DFT results

Compound  Symmetry  Functional  Result
Pt2CaSr2  No. 127  DFT-r2SCAN  Sr 4d PDOS at EF (states/eV/Sr atom) 0.19; Ca 3d PDOS at EF (states/eV/Ca atom) 0.15; Pt 5d PDOS at EF (states/eV/Pt atom) 0.064
AgIn2Sn  P4/mmm  DFT-r2SCAN  Ag 4d PDOS at EF (states/eV/Ag atom) 0.045; In 5s PDOS at EF (states/eV/In atom) 0.15; In 5p PDOS at EF (states/eV/In atom) 0.27; Sn 5s PDOS at EF (states/eV/Sn atom) 0.087; Sn 5p PDOS at EF (states/eV/Sn atom) 0.35
Pt4Rh4Ni  No. 139  DFT-r2SCAN  Ni 3d PDOS at EF (states/eV/Ni atom) 0.99; Rh 4d PDOS at EF (states/eV/Rh atom) 1.34; Pt 5d PDOS at EF (states/eV/Pt atom) 0.80
FeMnN2  No. 160  DFT-r2SCAN  Mn 3d PDOS at EF (states/eV/Mn atom) 0.66; Fe 3d PDOS at EF (states/eV/Fe atom) 0.38; N 2p PDOS at EF (states/eV/N atom) 0.20